Calculated properties

RbLi₂LaCl₆ [R3̄] | SevenNet-l3i5 (machine-learned potential) | elastic stiffness c44: 4.46 GPa | Poisson's ratio ν_H in the Hill approximation: 0.309 | longitudinal acoustic velocity (polycrystalline average): 2.978 km s⁻¹ | transverse sound velocity v_t of the polycrystalline aggregate: 1.566 km s⁻¹ | Debye temperature from elastic constants: 164.6 K
InAl₃As₄ [P2/c] | PBEsol | density ρ: 5.328 g cm⁻³ | nearest-neighbor distance averaged over all atoms: 2.609 Å | a-axis lattice constant: 6.564 Å | unit-cell edge length b: 7.598 Å | c-axis lattice parameter: 6.573 Å | angle between the a and c axes of the conventional cell: 109.6 deg